DFT results

r²SCAN predicts that Ti2TcO6 (C2/m, #12) has a bulk modulus of 186 GPa.
r²SCAN gives LuZrO3F (R3m, #160) a bulk modulus of 202 GPa.
r²SCAN predicts that FeCo3 (Immm, #71) has a bulk modulus of 202 GPa.
r2SCAN+rVV10 predicts that Ag2GaIO6 (R3, #146) has a bulk modulus of 117 GPa.